Computed values

r²SCAN gives a C–vacancy defect pair (C(P)–V(P)) in In1 P1 (in the q = 0 charge state) (remark: such values missed their lab check, which had only other elements; one k-point can split like atoms by about 0.3 eV) an initial-state P 2p core-level shift ΔEB with respect to the perfect crystal for the atom at 5.6 Å from the defect centre of 0.17 eV and an initial-state P 2p core-level shift ΔEB with respect to the perfect crystal for the atom at 6.2 Å from the defect centre of -0.08 eV.